First-principles data

[HSE06 (partly with r2SCAN force constants) + T-matrix and Boltzmann transport] zinc-blende GaAs (F-43m), H on As's site, charge +2, H relaxed off the site, no free-carrier scattering, 1e20 defects/cm³ (remark: the same calculation in r2SCAN missed its lab check on dopants that give free carriers; rough, as an atom is too loosely held to be harmonic): mean phonon-defect scattering rate τ⁻¹ at 0.5 THz from the mass perturbation V_M alone = 0.011 ns⁻¹, mean phonon-defect scattering rate τ⁻¹ at 1 THz from the mass perturbation V_M alone = 0.18 ns⁻¹, mean phonon-defect scattering rate τ⁻¹ at 1.5 THz from the mass perturbation V_M alone = 1.0 ns⁻¹, mean phonon-defect scattering rate τ⁻¹ at 2 THz from the mass perturbation V_M alone = 4.8 ns⁻¹, mean phonon-defect scattering rate τ⁻¹ at 3 THz from the mass perturbation V_M alone = 29 ns⁻¹, mean phonon-defect scattering rate τ⁻¹ at 4 THz from the mass perturbation V_M alone = 12 ns⁻¹
[scalar-relativistic MP2] an isolated pair of neutral Ti and Hg atoms, lowest electronic state found, head-on collision, by centre-of-mass energy (remark: not checked against measurements): classical turning point at 1 eV = 2.358 angstrom, classical turning point at 3 eV = 2.051 angstrom, classical turning point at 10 eV = 1.728 angstrom, classical turning point at 30 eV = 1.430 angstrom, classical turning point at 100 eV = 1.125 angstrom
[DFT-r2SCAN] TiSi2 (Cmcm), interstitial O: defect relaxation volume (216-site supercell) = 12.7 Å^3, distance from the point-defect atom to the closest silicon atom = 1.64 angstrom, Bader charge of the O defect atom = -1.61 e
[PBEsol on rescaled r2SCAN geometries (VASP)] indium phosphide (F-43m, cubic), Y_In at the (111) CTB, rotation-type twin, net charge 0, vs. the equivalent bulk site (remark: not checked against measurements): segregation energy E_seg (negative if favourable) in locally hexagonal stacking, 1.3 Å from the fault centre on the anion-face side = -0.049 eV, segregation energy in a cubic-stacked layer 2.1 Å from the fault centre towards the cation face = -0.048 eV
[r2SCAN-D4/SMD//B3LYP-D4 with no outer waters] aqueous conversion of [MoO2(C3H3O4)(OH)(H2O)] (distorted octahedral, singlet, ligand bound by 2 carboxyl O, protonated at carboxyl O) to [MoO2(C3H3O4)(OH)(H2O)2] (octahedral, singlet, ligand bound by 1 carboxyl O, protonated at carboxyl O), balanced by liquid water; ligand, in any protonation state: malonate (remark: not checked against measurements): Gibbs energy change under standard-state conditions at 25 °C = -3.7 kJ/mol
[optB88-vdW//r2SCAN+rVV10] clean TiN(100), reaction HBpin → C6H12BO2* + H* (by C-H scission, with the H going to the surface's N; HBpin = pinacolborane), A = 1.16 nm² per cell (remark: not checked against measurements): energy change of reaction from isolated reactants to adsorbed products = -0.24 eV
[DD-RSH-CAM] ZrO2 (Pca21), interstitial Ag (remark: a further charge may be stable; a lower state may be missing; the carriers may be the host's own; this method missed its lab check): highest stable defect charge state = 3 e, lowest charge state that is stable = -1 e
[rev-vdW-DF2] surface reaction CH2NCH2* → CH2NCH* + H* on the Ni-terminated δ-Ni2Si(100) surface (axes b < a < c) (remark: this method missed its lab check): E_TS − E_IS, with the adsorbed reactant as initial state = 0.84 eV
[r2SCAN+rVV10] hydroxylated rutile-SnO2(110) carrying 4.7 terminal OH nm⁻² and 4.7 bridging OH nm⁻², reaction O-H* + InEt3 → O-InEt2* + C2H6 (first ligand exchange), A = 1.29 nm² per surface cell (remark: other bonds change too; sensitive to the slab's thickness): Bader charge of the reacting H atom at the transition state = 0.51 e, Bader charge of the reacting In atom at the transition state = 1.35 e, Bader charge of the reacting C atom at the transition state = -0.44 e
[DFT-HSE06] alpha-quartz germanium dioxide (P3_121, trigonal), N incorporated on the O sublattice, charge +1, spin 1, about C1 symmetry, nucleus: O with 2 Ge at 1.73 to 1.76 Å, 2.65 Å from the atom with the most spin (remark: a lower, rearranged state exists): ¹⁷O A_iso = -10.7 MHz, ¹⁷O dipolar hyperfine coupling T (A∥ = a_iso + 2T) = -3.29 MHz, quadrupolar coupling constant χ of oxygen-17 = -7.45 MHz, η_EFG = 0.62, local spin population from Voronoi analysis = 0.039 electrons, site-projected net spin of s character (PAW sphere) = 0.003 electrons
[PBEsol ΔSCF on r2SCAN+rVV10 geometries] hydroxylated monoclinic HfO2(-111) surface (2.3 terminal OH/nm², 2.3 bridging OH/nm²), Hf atom (in C6H15HfN2; bonded to 2 N and C, and to 2 O of the surface) of the adsorbed product of the step O-Hf(NEtMe)3* → O-Hf(NEtMe)(NMeCHMe)* + HNEtMe (earlier: Hf(NEtMe)4 binds at O-H and loses NEtMe as HNEtMe), surface concentration Γ = 0.76 nm⁻² (remark: its lab check passed, but had no case like this; its calibration, in a metal, may not carry over; the product may have lower forms; less sure for a transition metal in a compound): Hf 4f7/2 XPS binding energy referred to the vacuum level of the surface before adsorption and calibrated to a single measured peak = 20.18 eV
[ωB97M-V/SMD//B3LYP-D4 with no outer waters] aqueous [Zr(OH)6]²⁻, octahedral, singlet: Zr charge in Knizia's intrinsic atomic orbital scheme = 1.66 e, mean partial charge per coordinated hydroxide in the intrinsic atomic orbital basis = -0.61 e, highest IAO charge on any H atom = 0.373 e
[transition-state theory on optB88-vdW//r2SCAN+rVV10] SiOCH model surface of methylated a-SiO2 (2.8 Si-CH3/nm², 1.4 OH/nm²), reaction OH* + Hhfac → hfac* + H2O (Hhfac = hexafluoroacetylacetone (enol)), lateral cell area 1.45 nm², under 10 Pa of gas (remark: r2SCAN+rVV10 missed its lab check on sticking probabilities; one patch of a glass that a learned potential made; the slab may have a lower form): Arrhenius activation energy at 250 °C, relative to the adsorbed state = 1.18 eV, base-10 logarithm of the unimolecular rate constant from the adsorbed state in s⁻¹ at 250 °C = 1.3, log10 of the rate constant of the reverse reaction in s⁻¹ at 250 °C = 6.8, log10 of the probability of reaction per gas-surface collision at 250 °C = -8.1
[transition-state theory on r2SCAN+rVV10] amorphous Al2O3 with 7.2 OH per nm², reaction Mo(CO)6 → Mo(CO)5* + CO at a full inhibitor layer of trichloro(propyl)silane (bound by Si(nPr)Cl3 + H* → SiC3H7Cl2* + HCl; 2.7 per nm²), less one molecule per cell,, 1.11 nm² cell, gas at 10 Pa (remark: not checked against measurements; an unconfirmed saddle; one patch of a glass that a learned potential made; the separated products may be too high; the slab has a lower form; with estimated vibrations): log₁₀ of the net reaction rate per surface site (s⁻¹) at 150 °C, side reactions ignored = -9.6, log₁₀ of the net reaction rate per surface site (s⁻¹) at 250 °C, side reactions ignored = -7.9, log₁₀ of the net reaction rate per surface site (s⁻¹) at 350 °C, side reactions ignored = -6.8
[harmonic transition-state theory on RPBE//rev-vdW-DF2] dissociation step *Al(CH3)3F → *Al(CH3)2F + *CH3 on the (111) facet of Mo (remark: no saddle, as the path falls straight to the products): log10 k_f(200 °C) in s⁻¹ = 10.6, log10 k_f(300 °C) in s⁻¹ = 11.0, log10 k_f(400 °C) in s⁻¹ = 11.2, log10 of the backward rate constant in site⁻¹ s⁻¹ at 300 °C and unit coverages = -0.5
[harmonic transition-state theory on r2SCAN+rVV10//rev-vdW-DF2] reaction Rh(acac)(CO)2* + H* → Rh(CO)2* + Hacac* on Rh(211), Hacac: acetylacetone (enol), acac: acetylacetonate (remark: the same calculation in rev-vdW-DF2 missed its lab check on barriers; the slab's lower magnetic state isn't used): log₁₀(k_1/s⁻¹), forward step, per site with θ = 1 for each adsorbed reactant, T = 200 °C = 3.1, log₁₀(k_1/s⁻¹), forward step, per site with θ = 1 for each adsorbed reactant, T = 300 °C = 4.9, log₁₀(k_1/s⁻¹), forward step, per site with θ = 1 for each adsorbed reactant, T = 400 °C = 6.1, log10 of the backward rate constant in site⁻¹ s⁻¹ at 300 °C and unit coverages = 6.6
[HSE06 on r2SCAN geometries] low-density amorphous InGaZnO4 (4.75 g/cm³), O atom (bonded to 2 Ga and 1 Zn; 3.89 Å from the defect) at interstitial H (charge +1; as a hydroxyl; nearest metals Ga at 2.4 Å, Ga at 2.6 Å, Zn at 2.7 Å, Zn at 2.9 Å and In at 3.2 Å) (remark: such values missed their lab check; a learned potential made the glass): oxygen-17 quadrupolar coupling C_Q = 3.52 MHz
[r2SCAN+rVV10] bare WC(0001), ending in W, reaction aniline → C6H6N* + H* (by C-H scission), A = 0.88 nm² per cell (remark: this method missed its lab check on barriers): surface reaction barrier starting from the adsorbed state = 1.21 eV, transition-state energy relative to the separated reactants = -2.10 eV
[ωB97M-V//PBE0-D3(BJ)] gas-phase reaction BiH2(SMe) → BiH2 + SMe (remark: not checked against measurements): DH_298 (bond dissociation enthalpy) = 203.7 kJ/mol, ΔG_rxn at 298 K and 1 bar = 158 kJ/mol, ΔG_rxn at 500 K and 1 bar = 127 kJ/mol, ΔG_rxn at 700 K and 1 bar = 97 kJ/mol
[HISS] N on O's site in amorphous In-Ga-Zn oxide (In:Ga:Zn = 2:1:2), at an O site originally bonded to Zn at 2.01 Å, In at 2.08 Å, In at 2.19 Å, In at 2.24 Å (remark: a learned potential made the glass; not checked against measurements, and a related check on crystals missed; one site in one model): (1+/1-) thermodynamic transition level below the conduction band edge = 0.97 eV, (1+/1-) thermodynamic transition level above the valence band edge = 2.35 eV
[r2SCAN+rVV10] polar orthorhombic Hf0.5Zr0.5O2 (space group Pca2_1) with 6.25% of the cations replaced by Ga and 6.25% by Ta, zero stress, single Hf14Zr14Ga2Ta2O64 SQS, homogeneous polarization switching via the tetragonal phase: V/N_cation at the transition state = 33.50 Å^3, calculated VBM–CBM gap (at the transition state) = 4.24 eV
[scalar-relativistic r2SCAN] Ti + Ta system (two neutral atoms in free space), energetically lowest electronic state obtained: energy of the HOMO with the atoms 1.3 Å apart = -3.08 eV, energy of the HOMO with the atoms 1.4 Å apart = -2.61 eV, energy of the HOMO with the atoms 1.5 Å apart = -3.10 eV, energy of the HOMO with the atoms 1.6 Å apart = -3.37 eV, energy of the HOMO with the atoms 1.8 Å apart = -3.35 eV, energy of the HOMO with the atoms 2 Å apart = -3.14 eV
[ωB97M-V/C-PCM//B3LYP-D4 with no outer waters] [In(H2O)6]³⁺ + C2F3O2⁻ ⇌ [In(C2F3O2)(H2O)5]²⁺ + H2O in water, ligand, in any protonation state: trifluoroacetate (remark: the same calculation in ωB97M-V/SMD missed its lab check): log₁₀ K_bind (25 °C) = 11.2
[binary-encounter-Bethe (BEB) theory on Hartree-Fock orbitals with an ωB97M-V threshold] gaseous WH4, name: tungsten tetrahydride (remark: not checked against measurements; Hartree-Fock's electronic state may differ from DFT's): total electron ionization (EI) cross-section maximum = 7.36 Å², electron energy at the ionization cross section maximum = 64 eV
[B2GP-PLYP-D3(BJ)//ωB97X-D3(BJ)] gas-phase dissociative attachment (e + In(AsH3) → AsH3 + In⁻) (remark: not checked against measurements; an atom's spin-orbit lowering may be too small): minimum energy thermochemically required for the reaction at 0 K = -0.12 eV
[ωB97M-V/SMD//B3LYP-D4 with no outer waters] aqueous conversion of [LaF(H2O)8]²⁺ (capped square antiprismatic, singlet) to [LaF(H2O)7]²⁺ (dodecahedral, singlet), H₂O(l) used to balance the equation (remark: not checked against measurements): Gibbs energy change under standard-state conditions at 25 °C = -4.6 kJ/mol
[PBE0-D3(BJ)//ωB97X-D3(BJ)] gas-phase reaction HfCl4 + SiH3OH → Hf(OSiH3)Cl3 + HCl, second reactant: a molecular model of a lone silanol, in its smallest model; surface modeled: silica (remark: not checked against measurements): ΔH_rxn at 298 K = -10.6 kJ/mol
[HSE06 on r2SCAN geometries] amorphous GaZnO_x (Ga/Zn = 1/2), O atom (bonded to 1 Ga and 2 Zn; 2.92 Å from the defect) at an O vacancy (charge 0; the missing O was bonded to 2 Ga and 1 Zn; nearest metals Ga at 1.5 Å, Ga at 1.6 Å, Zn at 2.0 Å, Zn at 2.7 Å and Zn at 3.6 Å) (remark: such values missed their lab check; a learned potential made the glass): oxygen-17 quadrupolar coupling C_Q = 5.46 MHz
[PBEsol on HSE06 geometries] beta-gallium oxide, Mn incorporated on the Ga sublattice, charge 0, spin 2, on the Ga site with 6 O at a mean 2.00 Å, about C1 symmetry, nucleus: Mn with 6 O at 1.92 to 2.21 Å, part of the defect and with the most spin: local spin population from Voronoi analysis = 3.615 electrons
[HSE06 (relaxed in HSE06)] missing oxygen atom in the amorphous In2O3 network, 180-atom cell, configuration 2 (remark: a learned potential made the glass; not checked against measurements; corrected for the glass's own relaxation): long-range E_m from the lowest-energy site in the +2 charge state = 0.99 eV
[r2SCAN+rVV10] wurtzite GaN with Hf on 18.8% of the cation sites and compensating vacancies on 6.25% of the cation sites, stress-free, one quasi-random Ga36Hf9N48 cell (remark: this method missed its lab check): high-frequency relative permittivity ε_∞ perpendicular to c = 5.70, extraordinary component of the high-frequency dielectric tensor, E ∥ c = 5.88
[LC-ωPBE-D3(BJ)/SMD//B3LYP-D4 with no outer waters] aqueous conversion of [Hg(C3H4N2)(H2O)5]²⁺ (distorted octahedral, singlet, ligand bound by 1 ring N, protonated at ring N) to [Hg(C3H4N2)(H2O)]²⁺ (linear, singlet, ligand bound by 1 ring N, protonated at ring N), balanced by liquid water; ligand, in any protonation state: imidazole (remark: not checked against measurements): Gibbs energy change under standard-state conditions at 25 °C = -6.1 kJ/mol